Computed values

crystal, case, method, remark, result
amorphous indium gallium zinc oxide with an atomic ratio of In:Ga:Zn = 1:2:1, "Zn atom (bonded to 4 O; 2.92 Å from the defect) at interstitial H (charge +1; as a hydroxyl; nearest metals Ga at 2.4 Å, Ga at 2.4 Å, Zn at 2.4 Å, Ga at 2.7 Å and Zn at 2.9 Å)", LAK on r2SCAN geometries, such values missed their lab check; a learned potential made the glass, ⁶⁷Zn NQCC (C_Q) -21.3 MHz
amorphous InGaZnO4, "Zn atom (bonded to 4 O; 3.15 Å from the defect) at interstitial H (charge -1; as H on metal; nearest metals Zn at 1.7 Å, Zn at 1.8 Å, Ga at 3.0 Å, Ga at 3.0 Å and Zn at 3.2 Å)", LAK on r2SCAN geometries, such values missed their lab check; a learned potential made the glass; usually not the lowest form at this charge, ⁶⁷Zn NQCC (C_Q) 16.0 MHz
a-InZnO (In:Zn = 1:3), "Zn atom (bonded to 4 O; 2.56 Å from the defect) at interstitial H (charge -1; as a hydroxyl; nearest metals In at 2.4 Å, Zn at 2.5 Å, Zn at 2.6 Å, Zn at 2.8 Å and Zn at 2.9 Å)", HSE06 on r2SCAN geometries, "such values missed their lab check; a learned potential made the glass; it may ionize in a larger cell; metals trap two of the electrons, and in HSE06 such forms are almost never as stable as charge +1; includes a lasting rearrangement of the glass", ⁶⁷Zn NQCC (C_Q) 21.9 MHz
amorphous indium gallium zinc oxide with an atomic ratio of In:Ga:Zn = 3:1:2, "Zn atom (bonded to 5 O; 3.35 Å from the defect) at interstitial H (charge -1; as H on metal; nearest metals Zn at 1.7 Å, In at 1.9 Å, In at 2.8 Å, Zn at 3.0 Å and Zn at 3.2 Å)", HSE06 on r2SCAN geometries, such values missed their lab check; a learned potential made the glass; usually not the lowest form at this charge; includes a lasting rearrangement of the glass, ⁶⁷Zn NQCC (C_Q) 26.1 MHz
amorphous indium gallium zinc oxide with an atomic ratio of In:Ga:Zn = 1:1:4, "Zn atom (bonded to 4 O; 3.27 Å from the defect) at an O vacancy holding one H (charge +1; as H on metal; the missing O was bonded to 1 Ga and 2 Zn; nearest metals Zn at 1.9 Å, Ga at 1.9 Å, Zn at 2.3 Å, Zn at 3.5 Å and In at 3.6 Å)", DFT-r2SCAN, "such values missed their lab check; a learned potential made the glass; the sign means little, as η is near 1", ⁶⁷Zn NQCC (C_Q) 11.9 MHz; η_Q 0.96
amorphous Ga-Zn oxide (Ga:Zn = 1:5), "Zn atom (bonded to 4 O; 3.66 Å from the defect) at an O vacancy (charge 0; the missing O was bonded to 1 Ga and 3 Zn; nearest metals Zn at 1.3 Å, Zn at 1.6 Å, Zn at 1.8 Å, Ga at 2.3 Å and Zn at 3.3 Å)", HSE06 on r2SCAN geometries, such values missed their lab check; a learned potential made the glass, ⁶⁷Zn NQCC (C_Q) 22.0 MHz
amorphous In-Ga-Zn oxide (In:Ga:Zn = 1:1:2), "Zn atom (bonded to 5 O at 1.92 to 2.23 Å), defect-free, quenched sample 2", r2SCAN with semicore states, such values missed their lab check; a learned potential made the glass, ⁶⁷Zn NQCC (C_Q) -18.2 MHz
amorphous indium gallium zinc oxide with an atomic ratio of In:Ga:Zn = 1:3:6, "Zn atom (bonded to 4 O; 2.76 Å from the defect) at an O vacancy holding two H (charge 0; as two H on metals; the missing O was bonded to 1 Ga and 3 Zn; nearest metals Zn at 2.0 Å, Zn at 2.1 Å, Ga at 2.6 Å, Zn at 2.8 Å and Zn at 3.3 Å)", HSE06 on r2SCAN geometries, such values missed their lab check; a learned potential made the glass, ⁶⁷Zn NQCC (C_Q) 20.3 MHz
a-InZnO (In:Zn = 1:5), "Zn atom (bonded to 4 O; 3.40 Å from the defect) at an O vacancy holding one H (charge -1; as H on metal; the missing O was bonded to 1 In and 3 Zn; nearest metals Zn at 1.8 Å, Zn at 2.2 Å, In at 2.3 Å, Zn at 2.5 Å and Zn at 3.1 Å)", LAK on r2SCAN geometries, "such values missed their lab check; a learned potential made the glass; it may ionize in a larger cell; metals trap two of the electrons, and in HSE06 such forms are almost never as stable as charge +1", ⁶⁷Zn NQCC (C_Q) 16.4 MHz
a-InZnO (In:Zn = 1:1), "Zn atom (neighbours O at 1.91, 1.93 and 2.04 Å; H at 1.70 Å; nearest metal Zn at 2.97 Å; 1.7 Å from the defect) at an O vacancy holding two H (charge +2; as one H on metal and a hydroxyl; the missing O was bonded to 3 In and 1 Zn; nearest metals Zn at 1.9 Å, In at 2.2 Å, In at 2.2 Å, In at 2.7 Å and Zn at 3.3 Å)", HSE06 on r2SCAN geometries, such values missed their lab check; a learned potential made the glass; the structure isn't a minimum in HSE06, ⁶⁷Zn NQCC (C_Q) 19.1 MHz; η_Q 0.30
a-InZnO (In:Zn = 1:2), "Zn atom (bonded to 4 O; 3.24 Å from the defect) at interstitial H (charge -1; as H on metal; nearest metals In at 1.9 Å, In at 1.9 Å, In at 3.1 Å, Zn at 3.1 Å and Zn at 3.2 Å)", DFT-r2SCAN, such values missed their lab check; a learned potential made the glass; usually not the lowest form at this charge, ⁶⁷Zn NQCC (C_Q) -18.9 MHz; η_Q 0.81
amorphous indium gallium zinc oxide with an atomic ratio of In:Ga:Zn = 2:1:2, "Zn atom (bonded to 4 O; 3.07 Å from the defect) at an O vacancy holding two H (charge 0; as two H on metals; the missing O was bonded to 2 In and 2 Zn; nearest metals In at 2.2 Å, In at 2.2 Å, Zn at 2.6 Å, Zn at 3.1 Å and In at 3.7 Å)", LAK on r2SCAN geometries, such values missed their lab check; a learned potential made the glass, ⁶⁷Zn NQCC (C_Q) 25.7 MHz